DFT results

compound	symmetry	functional	bulk modulus [GPa]
rhombohedral Li2ReCl6	R-3	MACE-MPA-0+D3(BJ) (machine-learned potential)	16
Ta2W2Mo	Fmm2	PET-MAD-S 1.6 (machine-learned potential)	182